First-principles data

Fe2Co4GaAs [P4/mmm]; DFT-r2SCAN; energy of formation: -0.19 eV/atom